{"formula": "underdense amorphous InGaZnO4 of density 4.75 g/cm³", "case": "O atom (bonded to 1 In and 2 Ga; 2.99 Å from the defect) at an O vacancy holding one H (charge -1; as H on metal; the missing O was bonded to 1 In, 1 Ga and 1 Zn; nearest metals In at 2.0 Å, Zn at 2.0 Å, Ga at 2.0 Å, Ga at 3.0 Å and Zn at 3.7 Å)", "xc": "HSE06 on r2SCAN geometries", "remark": "such values missed their lab check; a learned potential made the glass; it may ionize in a larger cell; metals trap two of the electrons, and in HSE06 such forms are almost never as stable as charge +1", "¹⁷O QCC (C_Q) [MHz]": 5.22}